an O vacancy with added Cl near the interface of amorphous SiO2 on amorphous InGaZnO4, 1.2 Å into the amorphous InGaZnO4 from interface 2 | HSE (remark: one site in one model; this method missed its lab check) | isotropic hyperfine coupling constant A<sub>iso</sub> of the 115In nucleus with the most spin density, charge state 0: 9249.7 MHz